First-principles data

| Compound | Case | Functional | Remark | Valence band maximum relative to the Fermi level in the undoped crystal with the same hole density and a uniform neutralising background [eV] |
|---|---|---|---|---|
| Cd-doped GaSb (F-43m, 6.25% of Ga sites substituted, 1.1×10²¹ cm⁻³) | periodic doping, neutral charge state, lattice vectors held at pristine r2SCAN+rVV10 values, SOC off | TASK on r²SCAN geometries | not checked against measurements | 0.413 |